compound, space group, theory, remark, net moment [μB/atom]
ScFe6Be6, Immm, r2SCAN, the magnetic order is undecided, 0.85
arsenic pentafluoride, I4/m, r2SCAN+rVV10, -, 0.00